DFT results

| Crystal | Space group | System | Functional | Remark | Average electron effective mass [m_0] |
|---|---|---|---|---|---|
| cubic HfO6Sr2Zr | Fm-3m | - | PBE+rVV10L | - | 0.49 |
| rhombohedral Ge7Si3 | R3m | -0.8% (10-10) biaxial strain | GFN1-xTB (tight binding) | doubtful: the gap is so narrow that the bands may be inverted | 0.31 |